Task: estimate the r2SCAN result for O at a vacancy of Cu near Cu on Al's site in Al₃Cu₂ (No. 164) (replacing a single Al atom at Wyckoff position 2d).
Answer: distance from the O defect atom to the nearest Cu site of the perfect lattice 1.48 Å